Simulation summary

La4PdPS2 (P2/m, monoclinic) was studied in PET-OMat-S (machine-learned potential), where its average volume per atom equals 26.8 A^3/atom.
HfV2CrC4 (R3m, rhombohedral) was studied in SevenNet-l3i5 (machine-learned potential), where its wavenumber of the lowest-lying optical phonon at the Brillouin zone centre (negative if imaginary) equals 93.97 cm⁻¹.
Mo2Cr3C2 (C2/m, monoclinic) (-1.2% uniaxial strain along [100]) was studied in DFT-r2SCAN, where its cell parameter a equals 8.358 Å, its unit-cell parameter b equals 2.869 Å, its unit cell dimension c equals 6.648 Å, its crystallographic density Dx equals 8.486 g/cc, its nearest-neighbor distance averaged over all atoms equals 2.097 Å and its shortest bond length from Cr to its first coordination sphere equals 2.021 Å.
Pb3S2Te (P-3m1, trigonal) was studied in DFT-r2SCAN, where its average volume per atom equals 29.2 A^3/atom.
Mn4GaAl3 (Pmmm) (spins alternating (010) planes) was studied in MVS, where its average DOS within approximately ±0.4 eV of the Fermi level equals 0.458 states/eV per atom and its max. atomic spin moment ms equals 3.749 μ_B.
Within DFT-PBEsol, CuZr (Cmcm, orthorhombic) is found to have a crystallographic density Dx of 7.587 g/cc, a nearest-neighbor distance averaged over all atoms of 2.617 Å, a cell parameter a of 3.193 Å, a unit-cell parameter b of 10.40 Å, a unit cell dimension c of 4.082 Å and a min. NN distance for Cu of 2.505 Å. Measurements on CuZr (amorphous) find a density of 7.3 g/cm³ (metallic glass).
Within mBJ, CuAl3As2Te2 (P-4m2, tetragonal) (remark: doubtful) is found to have a mh* (harmonic average over directions) of 0.459 m_0.
NbNi2Si (Fm-3m) was studied in SevenNet-0 (machine-learned potential), where its wavenumber of the lowest-lying optical phonon at the Brillouin zone centre (negative if imaginary) equals 62.12 cm⁻¹.
Zr6RuSe (P-1, triclinic) was studied in DFT-PBEsol, where its average volume per atom equals 21.1 A^3/atom.
Within PET-OMat-S (machine-learned potential), Y3GaSe4S2 (P1) (+3.6% biaxial strain in the (001) plane) is found to have an average volume per atom of 26.3 A^3/atom.
Within DFT-HSE06, LaPd5 (F-43m, cubic) (on the lattice of LaCu5) is found to have a calculated band gap of 0.00 eV.
Within WC, KIF (I4/mmm, tetragonal) is found to have a C44 of -3.16 GPa.